Formula	System	Theory	Remark	0/-1 trap level above the In<sub>0.5</sub>Ga<sub>0.5</sub>As valence band edge [eV]
Se-for-As substituted dangling-bond site (one As, one Ga and one In back-bond) near the interface of Al<sub>2</sub>O<sub>3</sub> on the As-terminated In<sub>0.5</sub>Ga<sub>0.5</sub>As(001) surface	0.9 Å into the In0.5Ga0.5As from interface 1, the upper As-terminated (001) face of In0.5Ga0.5As against Al2O3	HISS	one site in one model; one charge is only metastable; the same calculation in HSE06 missed its lab check	0.94